When the overall reaction WCl₆(g) + 5 SiH₂Cl₂(g) = WSi₂(s) + 3 SiCl₂(g) + 10 HCl(g) is calculated with optB88-vdW//rev-vdW-DF2 (remark: this method missed its lab check, putting depositions too far uphill), the electronic reaction energy is 8.22 eV, the reaction free energy with each gas at 1 bar (200 °C) is 3.31 eV, the reaction free energy with each gas at 1 bar (300 °C) is 2.35 eV and the reaction free energy with each gas at 1 bar (400 °C) is 1.40 eV. We ran optB88-vdW//rev-vdW-DF2 on the reaction Ru(EtCp)2(g) + 37/2 O2(g) → Ru(s) + 14 CO2(g) + 9 H2O(g) (remark: this method missed its lab check, putting depositions too far uphill) and found that its electronic reaction energy is -76.15 eV, its reaction free energy with each gas at 1 bar (200 °C) is -77.80 eV, its reaction free energy with each gas at 1 bar (300 °C) is -78.24 eV and its reaction free energy with each gas at 1 bar (400 °C) is -78.68 eV. We ran rev-vdW-DF2 on the reaction 8 Al(C2H5)3(g) + RuCl2(CO)3(g) → RuAl6(s) + 2 AlCl(g) + 12 C2H4(g) + 12 C2H6(g) + 3 CO(g) (remark: this method missed its lab check, putting depositions too far uphill) and found that its electronic reaction energy is 2.35 eV, its reaction free energy with each gas at 1 bar (200 °C) is -10.43 eV, its reaction free energy with each gas at 1 bar (300 °C) is -12.91 eV and its reaction free energy with each gas at 1 bar (400 °C) is -15.32 eV. We ran RPBE//rev-vdW-DF2 on the reaction 21/10 [AlCl3]2(g) + TiI4(g) + 7/2 H2(g) → TiAl(s) + 14/5 AlCl2I(g) + 2/5 AlI3(g) + 7 HCl(g) (remark: this method missed its lab check, putting depositions too far uphill) and found that its electronic reaction energy is 8.69 eV, its reaction free energy with each gas at 1 bar (200 °C) is 5.80 eV, its reaction free energy with each gas at 1 bar (300 °C) is 5.23 eV and its reaction free energy with each gas at 1 bar (400 °C) is 4.66 eV. We ran optB88-vdW//rev-vdW-DF2 on the reaction Ti(N(CH3)2)3Cp(g) + 2 SiH2I2(g) → TiSi2(s) + CpH(g) + 3 CH3NCH2(g) + H2(g) + 4 HI(g) (remark: this method missed its lab check, putting depositions too far uphill) and found that its electronic reaction energy is 7.11 eV, its reaction free energy with each gas at 1 bar (200 °C) is 2.47 eV, its reaction free energy with each gas at 1 bar (300 °C) is 1.64 eV and its reaction free energy with each gas at 1 bar (400 °C) is 0.81 eV. We ran r2SCAN+rVV10//rev-vdW-DF2 on the reaction Rh(EtCp)(CO)2(g) + 41/2 O3(g) → Rh(s) + 9 CO2(g) + 41/2 O2(g) + 9/2 H2O(g) (remark: this method missed its lab check, putting depositions too far uphill) and found that its electronic reaction energy is -79.69 eV, its reaction free energy with each gas at 1 bar (200 °C) is -87.73 eV, its reaction free energy with each gas at 1 bar (300 °C) is -89.48 eV and its reaction free energy with each gas at 1 bar (400 °C) is -91.19 eV. We ran optB88-vdW//rev-vdW-DF2 on the reaction MoO2Cl2(g) + 3 SiH4(g) → Mo(s) + SiCl2(g) + 2 SiH3OH(g) + 2 H2(g) (remark: this method missed its lab check, putting depositions too far uphill) and found that its electronic reaction energy is -0.78 eV, its reaction free energy with each gas at 1 bar (200 °C) is -1.39 eV, its reaction free energy with each gas at 1 bar (300 °C) is -1.55 eV and its reaction free energy with each gas at 1 bar (400 °C) is -1.71 eV. When the reaction 4 Cu(s) + O2(g) → 2 Cu2O(s) is calculated with optB88-vdW//rev-vdW-DF2 (remark: not checked against measurements), the electronic reaction energy is -3.21 eV, the reaction free energy with each gas at 1 bar (200 °C) is -2.47 eV, the reaction free energy with each gas at 1 bar (300 °C) is -2.33 eV and the reaction free energy with each gas at 1 bar (400 °C) is -2.18 eV. We ran rev-vdW-DF2 on Ta(CH₃O)₅(g) + 3 Al(CH₃)₃(g) → Al₃Ta(s) + 5 CO(g) + 3 H₂(g) + 9 CH₄(g) (remark: this method missed its lab check, putting depositions too far uphill) and found that its electronic reaction energy is 4.46 eV, its reaction free energy with each gas at 1 bar (200 °C) is -3.72 eV, its reaction free energy with each gas at 1 bar (300 °C) is -5.20 eV and its reaction free energy with each gas at 1 bar (400 °C) is -6.65 eV. We ran RPBE//rev-vdW-DF2 on the reaction 2 MoOCl4(g) + 7/6 Si3H8(g) → MoSi2(s) + MoO2Cl2(g) + 3/2 SiCl4(g) + 14/3 H2(g) (remark: this method missed its lab check, putting depositions too far uphill) and found that its electronic reaction energy is -5.14 eV, its reaction free energy with each gas at 1 bar (200 °C) is -7.11 eV, its reaction free energy with each gas at 1 bar (300 °C) is -7.47 eV and its reaction free energy with each gas at 1 bar (400 °C) is -7.84 eV. We ran r2SCAN+rVV10//rev-vdW-DF2 on the reaction Ru(Me-amd)2(CO)2(g) → Ru(s) + 9/2 C(s) + CO2(g) + 2 N2(g) + 9/2 CH4(g) (Me-amd: N,N'-dimethylacetamidinate) (remark: this method missed its lab check, putting depositions too far uphill) and found that its electronic reaction energy is -3.40 eV, its reaction free energy with each gas at 1 bar (200 °C) is -7.71 eV, its reaction free energy with each gas at 1 bar (300 °C) is -8.51 eV and its reaction free energy with each gas at 1 bar (400 °C) is -9.29 eV. When the reaction Al(C2H5)3(g) + Rh(CH2CHCH2)(CO)2(g) → RhAl(s) + CH3CHCH2(g) + 3 C2H4(g) + 2 CO(g) + H2(g) is calculated with optB88-vdW//rev-vdW-DF2 (remark: this method missed its lab check, putting depositions too far uphill), the electronic reaction energy is 1.22 eV, the reaction free energy with each gas at 1 bar (200 °C) is -2.35 eV, the reaction free energy with each gas at 1 bar (300 °C) is -3.01 eV and the reaction free energy with each gas at 1 bar (400 °C) is -3.65 eV. When the reaction RhF6(g) + 5 SiH2I2(g) → RhSi(s) + 3/2 SiF4(g) + 5/2 SiI4(g) + 5 H2(g) is calculated with RPBE//rev-vdW-DF2 (remark: this method missed its lab check, putting depositions too far uphill), the electronic reaction energy is -15.56 eV, the reaction free energy with each gas at 1 bar (200 °C) is -16.73 eV, the reaction free energy with each gas at 1 bar (300 °C) is -16.94 eV and the reaction free energy with each gas at 1 bar (400 °C) is -17.17 eV. We ran r2SCAN+rVV10//rev-vdW-DF2 on the reaction Co(iPr-dad)2(g) + 2 SiH2Cl2(g) → CoSi2(s) + 2 CH3CN(g) + 5 C2H2(g) + 2 HCN(g) + 7 H2(g) + 4 HCl(g) (iPr-dad: 1,4-diisopropyl-1,4-diazabutadiene) (remark: this method missed its lab check, putting depositions too far uphill) and found that its electronic reaction energy is 23.23 eV, its reaction free energy with each gas at 1 bar (200 °C) is 9.05 eV, its reaction free energy with each gas at 1 bar (300 °C) is 6.59 eV and its reaction free energy with each gas at 1 bar (400 °C) is 4.11 eV. We ran r2SCAN+rVV10//rev-vdW-DF2 on the reaction Ir(C2H4)2Cp(g) + 125/12 O2(g) → Ir(s) + 9 CO2(g) + 11/3 H2(g) + 17/6 H2O(g) (remark: this method missed its lab check, putting depositions too far uphill) and found that its electronic reaction energy is -42.77 eV, its reaction free energy with each gas at 1 bar (200 °C) is -45.23 eV, its reaction free energy with each gas at 1 bar (300 °C) is -45.68 eV and its reaction free energy with each gas at 1 bar (400 °C) is -46.14 eV. When the reaction consuming 2 RuH₂(PF₃)₄(g) and 6 SiH₃Cl(g) and releasing 8 PF₃(g), 3 SiCl₂(g) and 11 H₂(g) per Ru₂Si₃(s) formed is calculated with RPBE//rev-vdW-DF2 (remark: this method missed its lab check, putting depositions too far uphill), the electronic reaction energy is 4.19 eV, the reaction free energy with each gas at 1 bar (200 °C) is -5.78 eV, the reaction free energy with each gas at 1 bar (300 °C) is -7.64 eV and the reaction free energy with each gas at 1 bar (400 °C) is -9.50 eV. We ran r2SCAN+rVV10//rev-vdW-DF2 on the reaction TaF5(g) + 5 [Al(CH3)2Cl]2(g) → Ta(s) + 5 Al(CH3)2F(g) + 5 Al(CH3)Cl2(g) + 5 CH3(g) (remark: this method missed its lab check, putting depositions too far uphill) and found that its electronic reaction energy is 14.59 eV, its reaction free energy with each gas at 1 bar (200 °C) is 6.61 eV, its reaction free energy with each gas at 1 bar (300 °C) is 5.12 eV and its reaction free energy with each gas at 1 bar (400 °C) is 3.64 eV. We ran optB88-vdW//rev-vdW-DF2 on the reaction NiCp(NO)(g) + 2 SiH3CH3(g) → NiSi2(s) + 1/3 CpH(g) + 2/3 C2H2(g) + HCN(g) + CO(g) + 10/3 H2(g) + 2 CH3(g) (remark: this method missed its lab check, putting depositions too far uphill) and found that its electronic reaction energy is 4.77 eV, its reaction free energy with each gas at 1 bar (200 °C) is 0.72 eV, its reaction free energy with each gas at 1 bar (300 °C) is 0.00 eV and its reaction free energy with each gas at 1 bar (400 °C) is -0.74 eV. We ran rev-vdW-DF2 on the reaction NiCp2(g) + SiH4(g) → NiSi(s) + 2 CpH(g) + H2(g) (remark: this method missed its lab check, putting depositions too far uphill) and found that its electronic reaction energy is -2.12 eV, its reaction free energy with each gas at 1 bar (200 °C) is -2.62 eV, its reaction free energy with each gas at 1 bar (300 °C) is -2.74 eV and its reaction free energy with each gas at 1 bar (400 °C) is -2.86 eV. When the reaction 11/6 TiSi2(s) + Ti(N(CH3)2)2Cl2(g) → 11/3 SiC(s) + 1/3 TiC(s) + 2 TiN(s) + 1/2 TiCl4(g) + 6 H2(g) is calculated with RPBE//rev-vdW-DF2 (remark: this method missed its lab check, putting depositions too far uphill), the electronic reaction energy is -1.67 eV, the reaction free energy with each gas at 1 bar (200 °C) is -5.54 eV, the reaction free energy with each gas at 1 bar (300 °C) is -6.07 eV and the reaction free energy with each gas at 1 bar (400 °C) is -6.61 eV. We ran RPBE//rev-vdW-DF2 on the reaction TiCl4(g) + SiCl4(g) + 4 H2(g) → TiSi(s) + 8 HCl(g) (remark: this method missed its lab check, putting depositions too far uphill) and found that its electronic reaction energy is 5.93 eV, its reaction free energy with each gas at 1 bar (200 °C) is 4.47 eV, its reaction free energy with each gas at 1 bar (300 °C) is 4.16 eV and its reaction free energy with each gas at 1 bar (400 °C) is 3.86 eV. When the reaction Ni(iPr-amd)2(g) → Ni(s) + 2 CH3CH(CH3)NCHCH3(g) + 2 CH3CN(g) + C2H4(g) + H2(g) (iPr-amd: N,N'-diisopropylacetamidinate) is calculated with r2SCAN+rVV10//rev-vdW-DF2 (remark: this method missed its lab check, putting depositions too far uphill), the electronic reaction energy is 3.69 eV, the reaction free energy with each gas at 1 bar (200 °C) is -0.92 eV, the reaction free energy with each gas at 1 bar (300 °C) is -1.76 eV and the reaction free energy with each gas at 1 bar (400 °C) is -2.58 eV. We ran RPBE//rev-vdW-DF2 on the reaction NbH3Cp2(g) + 4 SiH2Cl2(g) → NbSi2(s) + 2 SiCl2(g) + 5 C2H2(g) + 7/2 H2(g) + 4 HCl(g) (remark: this method missed its lab check, putting depositions too far uphill) and found that its electronic reaction energy is 14.39 eV, its reaction free energy with each gas at 1 bar (200 °C) is 7.03 eV, its reaction free energy with each gas at 1 bar (300 °C) is 5.64 eV and its reaction free energy with each gas at 1 bar (400 °C) is 4.25 eV. When the reaction CH3CH2OH(g) → 1/2 CO2(g) + 3/2 CH4(g) is calculated with rev-vdW-DF2 (remark: not checked against measurements), the electronic reaction energy is -0.68 eV, the reaction free energy with each gas at 1 bar (200 °C) is -1.36 eV, the reaction free energy with each gas at 1 bar (300 °C) is -1.48 eV and the reaction free energy with each gas at 1 bar (400 °C) is -1.60 eV. We ran rev-vdW-DF2 on the reaction 3/2 MoSi2(s) + MoF6(g) → 1/2 Mo5Si3(s) + 3/2 SiF4(g) (remark: this method missed its lab check, putting depositions too far uphill) and found that its electronic reaction energy is -5.40 eV, its reaction free energy with each gas at 1 bar (200 °C) is -5.75 eV, its reaction free energy with each gas at 1 bar (300 °C) is -5.83 eV and its reaction free energy with each gas at 1 bar (400 °C) is -5.90 eV. We ran RPBE//rev-vdW-DF2 on the reaction 8 IrSi(s) + Si2H6(g) → 2 Ir4Si5(s) + 3 H2(g) (remark: not checked against measurements) and found that its electronic reaction energy is -1.18 eV, its reaction free energy with each gas at 1 bar (200 °C) is -1.96 eV, its reaction free energy with each gas at 1 bar (300 °C) is -2.11 eV and its reaction free energy with each gas at 1 bar (400 °C) is -2.25 eV. We ran rev-vdW-DF2 on the reaction 4 Al3Ti(s) + TiCpCl3(g) → AlCl3(s) + 5 TiC(s) + 11 Al(s) + 5/2 H2(g) (remark: this method missed its lab check, putting depositions too far uphill) and found that its electronic reaction energy is -3.36 eV, its reaction free energy with each gas at 1 bar (200 °C) is -4.58 eV, its reaction free energy with each gas at 1 bar (300 °C) is -4.71 eV and its reaction free energy with each gas at 1 bar (400 °C) is -4.83 eV. We ran r2SCAN+rVV10//rev-vdW-DF2 on the reaction 3 Ni2Si(s) + Si3H8(g) → 6 NiSi(s) + 4 H2(g) (remark: not checked against measurements) and found that its electronic reaction energy is -1.71 eV, its reaction free energy with each gas at 1 bar (200 °C) is -3.09 eV, its reaction free energy with each gas at 1 bar (300 °C) is -3.33 eV and its reaction free energy with each gas at 1 bar (400 °C) is -3.59 eV. When the reaction TaF5(g) + 5/3 (CH3)3CNH2(g) → TaN(s) + 5/3 CH3C(CH2)CH3(g) + 1/3 N2(g) + 5 HF(g) is calculated with optB88-vdW//rev-vdW-DF2 (remark: this method missed its lab check, putting depositions too far uphill), the electronic reaction energy is 5.46 eV, the reaction free energy with each gas at 1 bar (200 °C) is 2.30 eV, the reaction free energy with each gas at 1 bar (300 °C) is 1.71 eV and the reaction free energy with each gas at 1 bar (400 °C) is 1.12 eV. When the reaction IrCl(CO)3(g) + 3/2 SiH2Cl2(g) → IrSi(s) + 1/2 SiCl2(g) + 3 CO(g) + 3 HCl(g) is calculated with optB88-vdW//rev-vdW-DF2 (remark: this method missed its lab check, putting depositions too far uphill), the electronic reaction energy is 2.92 eV, the reaction free energy with each gas at 1 bar (200 °C) is 0.17 eV, the reaction free energy with each gas at 1 bar (300 °C) is -0.35 eV and the reaction free energy with each gas at 1 bar (400 °C) is -0.87 eV. We ran optB88-vdW//rev-vdW-DF2 on the reaction 3 Rh(acac)(CO)2(g) + 4 SiH3N(CH3)2(g) → Rh3Si4(s) + 4 CH3NCH2(g) + 3 CH3CCH(g) + 3 CH2CO(g) + 6 CO(g) + 13/2 H2(g) + 3 H2O(g) (acac: acetylacetonate) (remark: this method missed its lab check, putting depositions too far uphill) and found that its electronic reaction energy is 14.25 eV, its reaction free energy with each gas at 1 bar (200 °C) is 0.00 eV, its reaction free energy with each gas at 1 bar (300 °C) is -2.61 eV and its reaction free energy with each gas at 1 bar (400 °C) is -5.22 eV. We ran RPBE//rev-vdW-DF2 on the reaction PtSi(s) + Pt(MeCp)(CH3)3(g) → Pt2Si(s) + 5 C(s) + 4 CH4(g) (remark: this method missed its lab check, putting depositions too far uphill) and found that its electronic reaction energy is -5.17 eV, its reaction free energy with each gas at 1 bar (200 °C) is -6.81 eV, its reaction free energy with each gas at 1 bar (300 °C) is -7.12 eV and its reaction free energy with each gas at 1 bar (400 °C) is -7.41 eV.